At the HSE06-D3(BJ)//r2SCAN+rVV10 with a ωB97M-V cluster correction level, the etch step (*O)SiF3 + HCl(g) → *OH + SiClF3(g) (HCl breaking the last Si-O back bond; once the site has reacted with 2 HF) on amorphous SiO2 with a free OH density of 1.4 nm⁻² (at the silicon atom originally bound to fluorine at 1.56, 1.57 and 1.58 Å and to oxygen at 1.59 Å, with the 1.59 Å bond being cleaved, 1.45 nm² slab model) (remark: not checked against measurements; one patch of a glass that a learned potential made; one site of one small amorphous model; the surface is metastable, as it has a lower form) shows an adsorption energy before reaction (negative if bound) of -0.38 eV, a reaction energy (from the separated reactants to the separated products) of 0.63 eV, a reaction energy (from the separated reactants to the adsorbed products, before desorption) of 0.10 eV and a desorption energy of the gaseous product of 0.53 eV.
At the r2SCAN+rVV10 level, the etch step (*Si)2(*SiH)SiBr + Br2(g) → (*Si)2SiBr2 + *SiHBr (Br2 breaking the Si-Si dimer bond) on Si(100)-(2×1):H with one H per dimer atom (simulation cell of 1.18 nm²) (remark: not checked against measurements) shows an adsorption energy before reaction (negative if bound) of -0.37 eV.